First-principles data

- monoclinic cesium calcium copper sulfide (Cs<sub>2</sub>CaCu<sub>2</sub>S<sub>4</sub>) [C2/m, No. 12]: PBEsol lowest ω<sub>opt</sub>(Γ) (< 0 if imaginary) 50.98 1/cm
- PbCd2SnS4 [Pmmm]: r2SCAN average DOS within approximately ±0.2 eV of the Fermi level 0.143 states/eV per atom
- ZnSnCl6 [R-3], +3% biaxial strain in the (0001) plane: r2SCAN volume 24 Å3/atom
- monoclinic Si<sub>2</sub>H<sub>2</sub>Cl<sub>4</sub> [P2<sub>1</sub>/c, No. 14], at 6 GPa: LDA volume 16 Å3/atom
- cubic calcium cadmium nitride (Ca<sub>6</sub>Cd<sub>2</sub>N) [Fm-3m, No. 225], ε<sub>biax</sub> = +1% in the (111) plane, all other strains zero: r2SCAN average nearest-neighbor distance 2.672 angstrom, minimum first-shell coordination distance d<sub>min</sub> of Ca 2.411 angstrom, d<sub>max</sub> from Ca to its first coordination shell 2.411 angstrom
- tetragonal Ti-Ru-Co-Cu compound Ti<sub>3</sub>RuCoCu [I4/mmm, No. 139], I4/mmm atomic arrangement with 100% mixed pairs: PBEsol average DOS within approximately ±0.4 eV of the Fermi level 0.941 states/eV per atom, spin polarization near E<sub>F</sub> 9.26 %, highest spin moment of any atom 0.582 μB, ΔE relative to the P4mm configuration 9.795 meV/atom
- Pd5AuIn4 [P4/mmm], +1% biaxial strain in the (100) plane: r2SCAN cell length c 16.30 angstrom, density ρ 11.40 g/cm3, average nearest-neighbor distance 2.807 angstrom, minimum first-shell coordination distance d<sub>min</sub> of Pd 2.759 angstrom, d<sub>max</sub> from Pd to its first coordination shell 3.321 angstrom, lattice strain Δd/d<sub>0</sub> of the (100) planes -1.579 %
- trigonal ordered Cd<sub>0.125</sub>Hg<sub>0.875</sub>S<sub>0.75</sub>Se<sub>0.25</sub> [P3m1, No. 156]: r2SCAN (remark: doubtful) ΔH<sub>f</sub> -0.3 eV/atom
- monoclinic N [C2/c, No. 15], at 6 GPa: HSE06+D3 d<sub>max</sub> from N to its first coordination shell 1.100 angstrom, (V − V<sub>0</sub>)/V<sub>0</sub> -34.58 %
- orthorhombic titanium iridium boride (TiIr<sub>2</sub>B<sub>4</sub>) [Immm, No. 71]: PBEsol average DOS within approximately ±0.2 eV of the Fermi level 0.328 states/eV per atom
- tetragonal Ru-Co-Al compound RuCoAl<sub>2</sub> [P4/mmm, No. 123], in the FeCoAl<sub>2</sub> lattice: PBEsol+DMFT largest lasting magnetic moment of any d shell in the paramagnetic regime 0.092 μB, maximum instantaneous local moment of a d shell 1.318 μB, ratio of the quasiparticle effective mass to the band mass 1.242
- cubic Pd-Co-Ag compound PdCo<sub>4</sub>Ag [F-43m, No. 216]: r2SCAN ΔH<sub>f</sub> 0.1 eV/atom